Computed values

aqueous cleavage of the Si-O bond of Si(OH)2-O in the ring Si(OH)2O(Si(OH)2O) (a cluster model of strained SiO2) by water, 3 additional explicit water molecules, pure water, associative mechanism | r2SCAN-D4/SMD//B3LYP-D4 (remark: this method missed its lab check) | Gibbs free energy barrier at 25 °C (largest rise from the reactants or any preceding minimum): 18.2 kJ mol⁻¹ | log10 of the pseudo-first-order Eyring rate constant per bond in s⁻¹ at 25 °C in pure water: 9.6
CNH2(ads) → CNH(ads) + H(ads) on HfN(100) with mixed Hf/N termination | harmonic transition-state theory on optB88-vdW//rev-vdW-DF2 (remark: the same calculation in rev-vdW-DF2 missed its lab check on barriers; the program warned about an electronic state) | lg(k_fwd/s⁻¹) at 200 °C: 8.0 | lg(k_fwd/s⁻¹) at 300 °C: 8.9 | lg(k_fwd/s⁻¹) at 400 °C: 9.6 | log10(k_rev/s⁻¹) at 300 °C, per site at unit coverages: -2.6
atomic H adsorbed on Si/Ti-terminated C54-TiSi2(131) (axes a < b < c) | RPBE//rev-vdW-DF2 (remark: the same calculation in rev-vdW-DF2 missed its lab check) | E_form (ref. H2(g)): -0.10 eV
Mo–Tl pair (neutral atoms, isolated), lowest-energy state found, with respect to the isolated atoms | scalar-relativistic ωB97M-V (remark: not checked against measurements) | interaction potential at an internuclear distance of 0.4 Å: 7771.6 eV | interaction potential at an internuclear distance of 0.45 Å: 5423.6 eV | interaction potential at an internuclear distance of 0.5 Å: 3879.2 eV | interaction potential at an internuclear distance of 0.6 Å: 2137.9 eV | interaction potential at an internuclear distance of 0.7 Å: 1248.2 eV | interaction potential at an internuclear distance of 0.8 Å: 742.0 eV
Mo(110) with one threefold-site O atom per two top-layer Mo atoms (2×1 periodicity), O atom (bonded to H and C, and to 2 Mo of the surface) of intact adsorbed MeOH, surface concentration Γ = 0.89 nm⁻² | PBEsol ΔSCF on r2SCAN+rVV10 geometries (remark: not checked against measurements) | core-level O 1s binding-energy shift (relative to O bonded to H and C in gaseous MeOH, after adding the adsorbate-free surface's work function): -0.11 eV
amorphous SiOCN with 11% H (modelled as Si40O40N18C10H14), one NH3 molecule | r2SCAN on r2SCAN+rVV10 geometries (remark: not checked against measurements; the glass is a bond-switching model) | insertion energy at the most favorable site (from the gas phase, negative when bound, median across 5 cells): -0.51 eV
the reaction AlH(CH3)2* + TaBr5* → AlH(CH3)2Br* + TaBr4* on Al-terminated Al3Ta(110) | optB88-vdW//rev-vdW-DF2 (remark: this method puts whole depositions too far uphill) | ΔE of reaction with adsorbates at infinite separation: -1.04 eV
titanium carbide (Fm-3m), zinc impurity atoms dissolved, Δμ_i ≤ 0 and vacancy E_f ≥ 0 as the only bounds on the rich limits, no limits from other compounds | RPBE on r2SCAN geometries (remark: the same calculation in r2SCAN missed its lab check) | Q (V_C mechanism, equilibrium, Ti-rich, from the most stable site): 2.51 eV | activation energy for C-vacancy-mediated diffusion at equilibrium under C-rich conditions, referenced to the most stable site: 3.01 eV